Calculated properties

Compound & Symmetry & System & lab value & Functional & Remark & Result \\
\hline
4H-SiC & P63mc, no. 186 & (11-20) biaxial strain, ε = +1% & unstrained SiC (4H, P63mc): electron mass 0.4 m_e (per valley with 3 valleys, used for Richardson constant on (0001)) & r2SCAN & - & electron effective mass m* 0.34 m_e \\
SrLaPd4As4 & C2/m, no. 12 & - & - & PBEsol & - & volume per atom 19.2 Å^3/atom \\
In2YAlN4 & Pm, no. 6 & - & - & PBEsol & - & calculated E_gap 0.38 eV \\
SnGeTe2 & R-3m, no. 166 & - & - & LDA & - & volume per atom 28.4 Å^3/atom \\
VSn2S6 & - & 2D sheet & - & PBEsol & - & work function Φ 6.07 eV \\
Mg2Cd4Se3Te3 & P3m1, no. 156 & - & - & r2SCAN & - & calculated E_gap 0.97 eV \\
PdPtGeSi & Pm, no. 6 & uniaxial [001] strain of -3.6% & - & LDA & - & calculated E_gap 0.00 eV \\
Mg2HgZnS4 & P4mm, no. 99 & - & - & r2SCAN & doubtful: it relaxed to a cell whose proportions differ from the given one's by over 8%; without LO-TO splitting & maximum zone-center phonon frequency (no LO-TO splitting) 327 cm-1 \\
NaLiNb2O6 & R3 & +1.6% biaxial strain in the (11-20) plane & - & PBE & doubtful & hole effective mass (harmonic mean over directions) 2.835 m_e \\
Sr2HgGa2O6 & R-3m, no. 166 & - & - & PBEsol & doubtful & hole effective mass (harmonic mean over directions) 1.249 m_e \\
CuBiSCl2 & Cmcm, no. 63 & - & - & r2SCAN & doubtful: it includes the strain energy of another functional's geometry & ΔHf -0.74 eV/atom \\
zinc-blende AlP & F-43m & on the lattice of GaP & unstrained AlP (F-43m): Debye temperature 687 K (300 K) & PW91 & - & VRH Poisson's ratio 0.247; isotropic aggregate VP 7.862 km s⁻¹; aggregate shear-wave velocity VS 4.558 km s⁻¹; Debye temperature from elastic constants 543.8 K \\